Simulation summary

VCr (space group Fd-3m)
functional: r²SCAN
density ρ: 6.90 g/cm^3
energy relative to the most stable decomposition products: 81 meV per atom
atomisation energy per atom: 4.00 eV per atom
Fermi-level density of states: 1.05 per eV per atom

Ni2RuAl3 intermetallic (space group P4/mmm, no. 123)
functional: r²SCAN
formation energy from the elements: -0.7 eV per atom

Ta3Ru intermetallic (space group Fm-3m, no. 225)
functional: r²SCAN
volume: 17 A^3/atom

MgTe (space group Fm-3m)
functional: HSE
ion-clamped dielectric constant: 7.69
lowest optical phonon frequency at Γ: 143 cm⁻¹
highest phonon frequency at Γ with the non-analytical term correction: 254 cm⁻¹

AlS (space group Imm2)
functional: r²SCAN
G: 23 GPa
E-modulus: 56 GPa

GaCuTeS (space group Cc, no. 9)
functional: r²SCAN
volume: 23 A^3/atom

TiAs2Se2 (space group R-3m, no. 166), spin-orbit: if heavy
functional: linear response in r²SCAN
remark: relaxed again to a c axis 7% longer than its try's
electron-phonon coupling strength: 0.25

RbSbTe4 (space group P-1), temperature: 300
functional: r²SCAN+rVV10
lattice thermal conductivity κ_L in the c direction at 300 K from the phonon BTE with the r2SCAN functional: 0.50 W/m-K

strontium hafnium sulfide Sr2HfS4 (space group Pbam, no. 55)
functional: r²SCAN+rVV10
density ρ: 4.64 g/cm^3
atomisation energy per atom: 5.47 eV per atom

Lu2IBr5 (space group P4_322, no. 95)
functional: HSE
calculated smallest valence-to-conduction band separation at the same k-point: 4.41 eV

scandium gallium niobium oxide ScGaNb2O8 (space group Cm, no. 8)
functional: r²SCAN
density ρ: 4.53 g/cm^3
energy relative to the most stable decomposition products: 26 meV per atom
atomisation energy per atom: 6.47 eV per atom

TiNb4 intermetallic (space group I4/m, no. 87)
functional: anisotropic Eliashberg theory in r²SCAN
superconducting transition temperature from anisotropic Eliashberg theory with the r2SCAN functional: 19.5 K

scandium titanium nitride ScTiN2 (space group P4/nmm, no. 129)
functional: r²SCAN+rVV10
transparency bandwidth above the lowest plasmon energy: 0.00 eV
photon-energy span of the hyperbolic band: 0.38 eV
C*_ab: 4
color coordinate L*: 52
redness (a*): 3
b* value: -3

LiAl3 intermetallic (space group R-3m, no. 166)
functional: GGA-PBEsol
formation energy from the elements: 0.0 eV per atom

silver magnesium tin telluride Ag2MgSnTe4 (space group I-42m, no. 121), temperature: 300
functional: Boltzmann equation in PET-MAD, on a structure that the potential relaxed and DFT didn't
relative coherence contribution to the lattice thermal conductivity at 300 K (BTE, machine-learned potential): 5.07 %
proportion of heat-carrying phonon scattering due to 4-phonon interactions at 300 K (Peierls-Boltzmann equation, machine-learning force field): 27.5 %
MLIP-BTE mean free path Λ_50 at 50% thermal conductivity accumulation at 300 K: 60.8 nm
κ_lat (a axis, 300 K, MLIP-BTE): 1.60 W/m-K
κ_ph,b (300 K, MLIP + BTE): 1.60 W/m-K
c-axis lattice thermal conductivity at 300 K from the Boltzmann transport equation with a machine-learned potential: 1.40 W/m-K

ZnInGaGeN4 (space group I-4), temperature: 300
functional: r²SCAN
max. principal κ_L (300 K, BTE, r2SCAN): 59.49 W/m-K
κ_L (avg., isotopically pure, 300 K, r2SCAN-BTE): 61.05 W/m-K
four-phonon (4ph) share of scattering among the phonons responsible for heat transport at 300 K from the Peierls–Boltzmann equation in r2SCAN: 3.7 %
MFP below which phonons contribute 50% of κ_lat at 300 K (r²SCAN, BTE): 257.0 nm
r2SCAN-BTE κ_l ∥ a at 300 K: 59.49 W/m-K
lattice thermal conductivity along the b axis at 300 K (BTE, r2SCAN): 59.49 W/m-K